{"compound": "BaBe2Si2O7", "space_group": "Pmn21", "method": "r2SCAN", "powder d_eff [pm/V]": 0.49, "largest nonlinear optical coefficient d with fundamental and second harmonic polarised in the same direction [pm/V]": 0.84, "Miller's delta [pm/V]": 0.071}
{"compound": "HgLiO4P", "space_group": "P-421m", "method": "r2SCAN", "powder d_eff [pm/V]": 2.03, "largest nonlinear optical coefficient d with fundamental and second harmonic polarised in the same direction [pm/V]": 2.77, "Miller's delta [pm/V]": 0.164}
{"compound": "Bi2Cu2O2SSe", "space_group": "P4mm", "method": "r2SCAN", "powder d_eff [pm/V]": 2.25, "largest nonlinear optical coefficient d with fundamental and second harmonic polarised in the same direction [pm/V]": 5.45, "Miller's delta [pm/V]": 0.002}
{"compound": "GeRuSe", "space_group": "Pmn21", "method": "r2SCAN", "powder d_eff [pm/V]": 170, "largest nonlinear optical coefficient d with fundamental and second harmonic polarised in the same direction [pm/V]": 356, "Miller's delta [pm/V]": 0.028}